DFT results

GGA-PBEsol gives In₂Au₂O₃S₃ (C2) ((100) in-plane biaxial strain of +2%, no out-of-plane cell relaxation) a mean nearest-neighbour distance of 2.092 Å, a shortest center-to-vertex distance in the O coordination polyhedron of 2.086 Å and a distance from O to its farthest first-shell neighbor of 2.256 Å.
DFT-LDA gives MoRuSi (P6̄2m) (remark: doubtful: the average over energy may be far from the value at the Fermi level itself, and can even change the other way) a DOS near E_F (about ±0.2 eV) of 1.025 states/eV per atom.
GGA-PBEsol gives LuFe₂B₂C (I4/mmm) an orientation-averaged ρλ product of 13.20 10⁻¹⁶ Ω m², a ρ_0λ within the basal plane of 12.56 10⁻¹⁶ Ω m² and a product of resistivity and electron mean free path along the c direction of 14.69 10⁻¹⁶ Ω m².
r²SCAN predicts that Fe₂CoPt (R3m) has a magnetization M of 1.99 Bohr magnetons per atom.
GGA-PBEsol gives Cd₂Hg₂STe₃ (Pm) a bulk modulus B_0 of 45 GPa.
GGA-PBE gives TiNiCoAl (P4mm) (cell parameters taken from TiRhCoAl) (remark: doubtful) an ω_p ∥ c of 3.338 eV.
GGA-PBE gives MnZnO₂ (Pmc2₁) a magnetization M of 1.25 Bohr magnetons per atom.
PET-OMAD-S (machine-learned potential) gives Ge2Si3 (Imm2) an atomic volume of 21.0 Å³ per atom.
DFT-LDA gives TiMoN₂ (P4/mmm) an atomic volume of 9.4 Å³ per atom.
MACE-MPA-0 (machine-learned potential) gives CuPt-ordered InGaSb₂ (R3m) (remark: without LO-TO splitting) a highest Γ-point phonon frequency of 194 cm^-1.
r²SCAN predicts that BaSrZr₂O₆ (P4/mmm) (uniaxial strain ε = +2.4% along [001]) has a strain averaged over the two transverse directions of -0.456 %.
GGA-PBE gives MnB₁₂C₂ (Imma) a largest local spin magnetic moment μ_spin of 4.170 Bohr magnetons.
GGA-PBEsol predicts that In6PAs3Sb2 (P3m1) (+1.2% biaxial strain in the (0001) plane) has a DOS near E_F (about ±0.4 eV) of 0.500 states/eV per atom.
HSE06@PBE predicts that a sheet of In5GaSe6 (remark: doubtful) has an E_vac − E_VBM of 6.44 eV.
SCAN predicts that Li₆PAs (P6̄m2) (ε_biax = +1.5% in the (101̄0) plane) has a theoretical VBM–CBM gap of 1.02 eV.
GGA-PBEsol gives YGa₂ (P6/mmm) (uniaxial strain ε = -3% along [0001]) (remark: doubtful: two programs disagree under PBEsol) a lowest ω_opt(Γ) (< 0 if imaginary) of 48.45 cm^-1.
PET-OMat-S+D3(BJ) (machine-learned potential) gives YGaN₂ (I4₁/amd) (cell parameters taken from YScN₂) (remark: without LO-TO splitting) a highest Γ-point phonon frequency of 479 cm^-1.
SCAN predicts that In₂Al₃P₃As₂ (R3m) ((0001) in-plane biaxial strain of +2.4%, no out-of-plane cell relaxation) has a theoretical direct band gap of 1.644 eV.
GGA-PBE gives Ge₃Si₅ (C2/c) a m_h* (harmonic average over directions) of 0.161 m₀.
GGA-PBEsol predicts that BaPbRu₂O₆ (I4̄2m) (remark: doubtful: it includes the strain energy of another functional's geometry) has a formation energy from the elements of -1.42 eV/atom.
GGA-PBEsol gives Pd₃Ga₇ (Im3̄m) an atomic volume of 16.7 Å³ per atom.
GGA-PBEsol predicts that CoFeN₂ (P4̄m2) has a DOS near E_F (about ±0.2 eV) of 0.629 states/eV per atom and a mean magnitude of the group velocity on the Fermi surface of 3.373 10⁵ m/s.
GGA-PBE predicts that RhPtPb₄ (Cmme) (uniaxial strain ε = +2% along [100]) (remark: doubtful) has a DOS near E_F (about ±0.4 eV) of 0.528 states/eV per atom.
GGA-PBE predicts that AlP (R3̄m) (cell parameters taken from GaP) has an electron effective mass of 0.24 m₀.